Simulation summary

r2SCAN+rVV10 shifted to the HSE06 gap predicts that PuHCl₆ (No. 15) has a calculated optical absorption onset relative to E_g of 0.23 eV, a direct absorption edge (α = 10 μm⁻¹) of 2.52 eV, an α_direct at λ = 589 nm of 0.34 per μm and a maximum theoretical PV efficiency for a 0.5-micrometer-thick absorber (direct absorption only) of 17.0 %.
r2SCAN+rVV10 predicts that Rb₂CeSc₂S₆ (No. 12) has a VB1–VB2 splitting of 0.00 eV.
r2SCAN predicts that Sr₂RhIr (No. 38) has an imaginary dielectric function ε_2 (interband only) at 0.5 eV of 18, an imaginary dielectric function ε_2 (interband only) at 0.75 eV of 12, an imaginary dielectric function ε_2 (interband only) at 1 eV of 10, an imaginary dielectric function ε_2 (interband only) at 1.25 eV of 12, an imaginary dielectric function ε_2 (interband only) at 1.5 eV of 12 and an imaginary dielectric function ε_2 (interband only) at 2 eV of 18.
r2SCAN+rVV10 predicts that C₁₂H₁₀CoN₆O₆ (No. 14) has a band gap pressure coefficient of -20.4 meV/GPa, a calculated slope of E_g versus the natural logarithm of volume of 0.23 eV, a calculated direct-gap volume deformation potential a_V of 0.23 eV, a logarithmic volume derivative of the magnetic moment of 0.03 and a bulk modulus −V(∂P/∂V) of 11.1 GPa.